Q: What does GGA-PBE give for PbSi9 (space group R3m)?
A: The lattice parameter a is 3.951 Å, the c is 49.02 Å, the density is 3.457 g cm⁻³, the mean nearest-neighbour distance is 2.390 Å and the minimum interatomic distance is 2.345 Å.